Calculated properties

1. SnO [Pmn2₁, #31], (001)-plane biaxial strain: -1%: r2SCAN+rVV10 out-of-plane strain ε_⊥ for the (001) orientation 1.672 %
2. InGa2AlSb4 [P-42m], +1% biaxial strain in the (001) plane: HSE06 out-of-plane strain ε_⊥ for the (001) orientation -0.908 %
3. BeHg₄Se₅ [I4̄, #82], (001)-plane biaxial strain: -1%: r2SCAN out-of-plane strain ε_⊥ for the (001) orientation 1.329 %
4. Zn₂GeSiN₄ [I4̄, #82], (001)-plane biaxial strain: -2%: r2SCAN out-of-plane strain ε_⊥ for the (001) orientation 2.228 %
5. K₂Ca₂BiAs [P4mm, #99], (001)-plane biaxial strain: -0.75%: r2SCAN out-of-plane strain ε_⊥ for the (001) orientation 0.617 %
6. GaAl₂BN₄ [I4̄, #82], (001)-plane biaxial strain: -1%: PBEsol out-of-plane strain ε_⊥ for the (001) orientation 1.020 %
7. YInGa2N4 [I-4], -3.6% biaxial strain in the (001) plane: r2SCAN out-of-plane strain ε_⊥ for the (001) orientation 5.356 %
8. Ca5Se4Te [I4/m], -3% biaxial strain in the (001) plane: r2SCAN out-of-plane strain ε_⊥ for the (001) orientation 1.062 %
9. TaPd₂Al [P4/mmm, #123], (001)-plane biaxial strain: +1%: r2SCAN out-of-plane strain ε_⊥ for the (001) orientation -1.237 %
10. Zr₂SiAsTe₂ [P4̄m2, #115], (001)-plane biaxial strain: +0.75%: r2SCAN+D3(BJ) out-of-plane strain ε_⊥ for the (001) orientation -0.758 %
11. chalcopyrite AgAlS2 [I-42d], -1.2% biaxial strain in the (001) plane: r2SCAN out-of-plane strain ε_⊥ for the (001) orientation 1.740 %
12. Ca₃SnSe₄ [P4/mmm, #123], (001)-plane biaxial strain: -2.4%: HSE06 out-of-plane strain ε_⊥ for the (001) orientation 0.793 %
13. ZnPbP₂ [I4̄2d, #122], (001)-plane biaxial strain: +2%: r2SCAN out-of-plane strain ε_⊥ for the (001) orientation -1.948 %
14. Y2ZrP3 [I4/mmm], +1% biaxial strain in the (001) plane: r2SCAN out-of-plane strain ε_⊥ for the (001) orientation -0.252 %
15. ST12 Ge, (001)-plane biaxial strain: -1.5%: HSE06 out-of-plane strain ε_⊥ for the (001) orientation 0.894 %
16. LaRu₂GeP [I4mm, #107], (001)-plane biaxial strain: +2%: r2SCAN out-of-plane strain ε_⊥ for the (001) orientation -2.021 %